First-principles data

## RhPtPb4 (space group I422), +2.25% shear strain between [001] and [110]
DFT-r2SCAN results
density of states within about 0.2 eV of the Fermi level: 0.536 states/eV per atom